DFT results

Calculations on the band of the symmetric Si-H stretch of SiH2 bonded to C and Ge (one mode per cell) at the reacting site after the step SiH3CH3(g) → SiH2CH3* + H* (at neighbouring atoms of two dimers in one row (bare Si and bare Ge)) on clean Si(001)-2×1 (2.4 nm² cell) with rev-vdW-DF2 (remark: the product may have lower forms) yield a wave number (harmonic) of 2129 cm^-1.
With rev-vdW-DF2, we obtain for the band of the antisymmetric deformation of CH3 bonded to N (the lower in wavenumber of 2 such; one mode per cell) at the reacting site after the step O-Hf(C5H5)(NMe2)2* → O-HfH(C5H5)(NMe2)* + MeN=CH2 (earlier: HfCp(NMe2)3 binds at O-H and loses NMe2 as HNMe2) on alpha-cristobalite SiO2 (101) surface carrying 4.9 × 10¹⁴ single silanols/cm² (1.6 nm² cell) (remark: such values missed their lab check in r2SCAN+rVV10; the product may have lower forms) a wave number (harmonic) of 1390 cm^-1.